Computed values

We ran HSE06@PBE on Ge5Si3 (space group Cm) (+4.5% uniaxial strain along [100], other dimensions held) and found that its computed minimum direct band gap is 1.061 eV.
We ran GGA-PBE on orthorhombic Ru₃PtPdNi (space group Pmm2) (biaxially strained by -1% in the (001) plane) and found that its lattice parameter a is 2.665 Å, its b-axis length is 3.819 Å, its c is 8.108 Å, its ρ_calc is 13.35 g/cm3, its mean nearest-neighbour distance is 2.581 Å and its shortest Pd–X distance (X in the first shell) is 2.632 Å.